{"compound": "HgCdSBr", "space_group": "Cmmm", "method": "PBEsol", "formation energy [eV atom⁻¹]": -0.26}
{"compound": "B1 BaSe", "method": "HSEsol", "shear modulus of a randomly oriented polycrystal [GPa]": 23.8, "polycrystalline Young's modulus E [GPa]": 59.9, "polycrystalline Poisson's ratio ν": 0.258, "elastic constant C11 [GPa]": 94.9, "elastic constant C12 [GPa]": 14.4, "elastic constant C13 [GPa]": 14.4}
{"compound": "LuNi2B2C", "space_group": "I4/mmm", "method": "optB86b-vdW", "net magnetic moment μ [μ_B/atom]": 0.00}
{"compound": "AlB2-type TiB2", "method": "revPBE+D3", "shear modulus of a randomly oriented polycrystal [GPa]": 289, "polycrystalline Young's modulus E [GPa]": 642, "polycrystalline Poisson's ratio ν": 0.111, "elastic constant C11 [GPa]": 710, "elastic constant C12 [GPa]": 65.3, "elastic constant C13 [GPa]": 114, "lab value": "shear modulus 249 GPa (ceramic), Young's modulus 510 GPa (fibre), Poisson's ratio 0.11 (298 K), C11 690 GPa (single crystal), C12 48 GPa (single crystal, dynamic resonance), C13 93 GPa (single crystal, dynamic resonance)"}